Calculated properties

tetragonal C2Y, -2% uniaxial strain along [001]
functional: r²SCAN
electrical resistivity at 300 K: 14 μΩ·cm
measured: unstrained C2Y (CaC2 type, I4/mmm): resistivity 30 μΩ cm (polycrystal, 293 K, hot-pressed, 3-20% porosity)

Mo2Ta [No. 139]
functional: r²SCAN
wavenumber of the lowest-lying optical phonon at the Brillouin zone centre (negative if imaginary): 167.1 1/cm